ScGd3O (space group Pm-3m, no. 221), -1.2% (001) biaxial strain by HISS (remark: not the ground state) => computed bandgap energy 0.00 eV
Ga4Co3Ti (space group P4/mmm, no. 123), using the MnCo3Ga4 cell parameters by HISS => near-Fermi-level density of states (DOS, window half-width ≈ 0.2 eV) 0.299 states/eV per atom
PtTi2N (space group R-3m, no. 166) by r2SCAN => lowest optical-branch frequency at the BZ center (negative for an imaginary mode) 103.1 cm-1, ρph(300 K) in the ab plane 18.08 micro-ohm cm, phonon resistivity ρph parallel to c at room temperature 78.62 micro-ohm cm, electron-phonon coupling constant λ 0.435, electron mean free path λ (300 K) 5.364 nm
RhV2C (space group R3m, no. 160) by HISS => near-Fermi-level density of states (DOS, window half-width ≈ 0.2 eV) 0.314 states/eV per atom, mean magnitude of the group velocity on the Fermi surface 4.422 10⁵ m/s